First-principles data

Cd7S3Se2Te2 (Imm2, No. 44)
functional: Stillinger-Weber (force field)
lowest optical phonon frequency at Γ (imaginary shown as negative): 43.75 cm-1